| compound | symmetry | functional | remark | result |
|---|---|---|---|---|
| RbNpSnTe3 | P2_1/m, #11 | r²SCAN+rVV10 shifted to the HSE06 gap | - | theoretical energy difference ΔE (absorption onset minus band gap) 0.46 eV; absorption threshold for vertical transitions at α = 10 μm⁻¹ 2.03 eV; α at 589 nm (direct transitions only) 12 per μm; ideal solar cell efficiency for a 0.5 μm thick absorber with direct absorption only 23.1 % |
| BaP6N12H4 | Fmm2, #42 | r²SCAN shifted to the HSE06 gap | - | a-axis refractive index at 589 nm 1.90; refractive index for 589 nm light polarised parallel to the b-axis 1.90; refractive index at 589 nm for light polarized along c 1.91 |
| CoRh4Al5 | P4/mmm, #123 | r²SCAN | - | average interband ε₂ between 800 and 2500 nm 25 |
| SrAgGaF6 | P-31c | r²SCAN shifted to the HSE06 gap | - | no(589 nm) 1.52; refractive index at 589 nm for light polarized along c 1.50 |
| RbH2SBr | Pmma, #51 | r²SCAN+rVV10 | - | electric field gradient Vzz at Br -1.90 ×10²¹ V/m²; EFG asymmetry parameter η at the Br site 0.27; Br quadrupolar coupling magnitude 14.2 MHz; highest zero-field quadrupole resonance frequency of the Br nuclei 7.17 MHz |
| Ca2GaGe3 | Cm | r²SCAN | - | 4s orbital population per Ga atom (occupied states) 1.3; EF-referenced center of mass of the occupied Ga 4s partial DOS -6.48 eV; 4p orbital population per Ga atom (occupied states) 2.3; EF-referenced center of mass of the occupied Ga 4p partial DOS -3.65 eV; 4s orbital population per Ge atom (occupied states) 1.5; EF-referenced center of mass of the occupied Ge 4s partial DOS -8.53 eV |
| Sc2Pd3Ge2 | C2/m, #12 | r²SCAN | - | plasma frequency ωp 2.99 eV; square root of the mean-square Fermi velocity 3.86 ×10⁵ m/s; electrical resistivity times electron MFP 23.1 ×10⁻¹⁶ Ω m²; minimum plasma energy ħω_p 2.60 eV; maximum plasma frequency 3.33 eV; ρ0λ along the best axis 18.5 ×10⁻¹⁶ Ω m² |
| huntite-type DyAl3(BO3)4 | - | r²SCAN shifted to the HSE06 gap | 4f levels left out | absorption threshold for vertical transitions at α = 1 μm⁻¹ 7.55 eV; theoretical energy difference ΔE (absorption onset minus band gap) 0.07 eV; absorption threshold for vertical transitions at α = 10 μm⁻¹ 8.21 eV; α at 589 nm (direct transitions only) 0.00 per μm; ideal solar cell efficiency for a 0.5 μm thick absorber with direct absorption only 0.0 % |
| Ba3IrIn3 | C2/m, #12 | r²SCAN | - | nearest-neighbour Ir–In distance 2.77 Å; nearest-neighbour In–In distance 3.14 Å; nearest-neighbour Ba–Ir distance 3.28 Å; nearest-neighbour Ba–In distance 3.48 Å |
| LiAsF6·3H2O | P6_3mc, #186 | r²SCAN+rVV10 | - | mean atoms-in-molecules (AIM) charge on Li 0.91 e; mean atoms-in-molecules (AIM) charge on H 0.62 e; mean atoms-in-molecules (AIM) charge on As 3.26 e; mean atoms-in-molecules (AIM) charge on O -1.24 e; mean atoms-in-molecules (AIM) charge on F -0.70 e |
| Hg2NiPoO6 | R-3 | r²SCAN+U | - | volume 13 A^3/atom |
| Rb2RuOs3O12 | R-3m, #166 | r²SCAN | - | largest sphere-integrated spin magnetic moment 1.02 μB |
| Y5TeSe5 | C2/m, #12 | r²SCAN+rVV10 | - | CIE L* 35; CIELAB red-green coordinate a* 11; b* -18; colour coordinate C* (CIELAB) 21 |
| AgAu5 | Cm | r²SCAN | - | volume 18 A^3/atom |
| C16H11N3 | P-1, #2 | r²SCAN+rVV10 | - | effective mass of electrons 6.70 m0 |
| K2MnNp2Se6 | C2/m, #12 | r²SCAN+rVV10 | - | density of states effective mass for electrons 18 m0; effective conduction band density of states (300 K) 2e+21 cm^-3; E(next same-spin CB) − E(lowest CB) 0.01 eV; effective mass of holes 14 m0; density-of-states mass md* for holes 11 m0; hole effective density of states (Nv) at room temperature 8.7e+20 cm^-3 |
| orthorhombic LaInO3 | - | r²SCAN | - | In quadrupolar coupling magnitude 38.5 MHz; highest zero-field quadrupole resonance frequency of the In nuclei 6.06 MHz |
| SmMnSi2 | Cmcm | r²SCAN | 4f moments left out | volume scaling exponent of the magnetic moment 1.46; bulk modulus 88.4 GPa |
| C11H16O5 | P-1, #2 | r²SCAN+rVV10 | - | ΔHf -0.4 eV/atom |
| MnCO3 | Pnma | r²SCAN+U | - | 3d orbital population per Mn atom (occupied states) 5.2; normalized first moment of the occupied Mn 3d projected density of states about the VBM -2.23 eV; 2p orbital population per C atom (occupied states) 1.4; normalized first moment of the occupied C 2p projected density of states about the VBM -7.23 eV; 2p orbital population per O atom (occupied states) 4.9; normalized first moment of the occupied O 2p projected density of states about the VBM -4.38 eV |
| Zr3Mo | Imm2, #44 | r²SCAN | - | 4d orbital population per Zr atom (occupied states) 3.0; EF-referenced center of mass of the occupied Zr 4d partial DOS -1.53 eV; 4d orbital population per Mo atom (occupied states) 5.5; EF-referenced center of mass of the occupied Mo 4d partial DOS -1.46 eV |
| YCu4Ag | F-43m | r²SCAN | - | absorption cross section per unit volume of a small sphere in water from 400 to 700 nm 21 μm²/μm³; absorption cross section per unit volume of a small sphere in water from 700 to 1350 nm 7.4 μm²/μm³ |
| BaS2F10 | C2/c, #15 | r²SCAN+rVV10 | - | E above hull 84 meV per atom; cohesion energy 3.62 eV/atom; mass density 3.51 g/cm3 |
| Na3CoO3 | P-1, #2 | r²SCAN+U | - | mh* along [1−11] 3.4 m0 |